compound & symmetry & system & method & result \\
\hline
CaBaPBr & R3m & lattice parameters set to BaCaPCl values & r2SCAN meta-GGA & mean distance to the closest neighbouring atom 3.002 Å; average Br-site bond length (6 nearest neighbors) 3.286 Å \\
Ru3Zn & P-6m2 & +2% biaxial strain in the (10-10) plane, other dimensions held & r2SCAN meta-GGA & mean distance to the closest neighbouring atom 2.641 Å; shortest Zn nearest-neighbour distance 2.727 Å; largest Zn–ligand distance in the first coordination shell 2.768 Å \\
SnGe3C2 & P3m1 & +1.6% biaxial strain in the (0001) plane, other dimensions held & r2SCAN meta-GGA & mean distance to the closest neighbouring atom 2.066 Å; shortest Sn nearest-neighbour distance 2.243 Å; largest Sn–ligand distance in the first coordination shell 2.243 Å \\
TiZnF$_6$ & Fm-3m & (001)-plane biaxial strain: +3%, cell clamped out of plane & r2SCAN meta-GGA & mean distance to the closest neighbouring atom 1.900 Å; shortest F nearest-neighbour distance 1.886 Å; largest F–ligand distance in the first coordination shell 2.106 Å \\